PBEsol predicts that Li2IrO3 (space group C2/m) has a mean distance from the Ir site to its 3 nearest neighbours of 1.801 Å.